Calculated properties

- C49 TiSi2 [Cmcm], neutral B interstitial, 30-atom cell: GGA-PBEsol largest shift of a host atom 0.239 Å
- α-Zr: GGA-PBEsol density of states within about 0.2 eV of the Fermi level 1.041 states/eV per atom, mean Fermi velocity 2.839 10⁵ m/s
- monoclinic Sc3In2GaN6 [C2/m]: GGA-PBEsol volume 11.3 Å³/atom
- Co, (10-10)-oriented film, slab thickness of about 11 Å: GGA-PBEsol work function 4.84 eV
- vacancy-ordered double perovskite Cs2SnCl6: GGA-PBEsol mean electronic relative permittivity 2.977, long-wavelength refractive index (mean over directions) 1.725, birefringence (extraordinary less ordinary index) 0.000; vs expt.: refractive index 1.672 (cubic, at 589 nm)
- cubic ordered Hf0.25Ti0.75N [Pm-3m]: WC density of states within about 0.4 eV of the Fermi level 0.404 states/eV per atom
- CsSrCl3 [Cmcm]: GGA-PBE energy of formation -2.36 eV/atom
- trigonal ordered GaAs0.5Sb0.5 [P3m1]: HSE theoretical band gap 0.00 eV; vs expt.: GaAs0.5Sb0.5 (alloy, F-43m): band gap 0.81 eV
- TiO2, (001)-oriented film, thickness of about 9 Å, with substitution of the outermost O by Se: PW91 electron affinity 5.03 eV
- tetragonal MoGeSi [I4mm], (110) face, slab thickness = 6.9 Å: rev-vdW-DF2 work function 4.49 eV
- tetragonal Ta3Ru5B2 [P4/mbm], Ti_Ta center (8-fold site), 1/12 substitution: GGA-PBE density of states within about 0.4 eV of the Fermi level 0.225 states/eV per atom
- monoclinic ordered In0.5GaAl0.5O3 [Cm], In_Ga⁰ center (site 2 of 2), cell size N_atoms = 30: GGA-PBE mean outward shift of the defect site's first shell of neighbours 0.147 Å, largest shift of a host atom 0.178 Å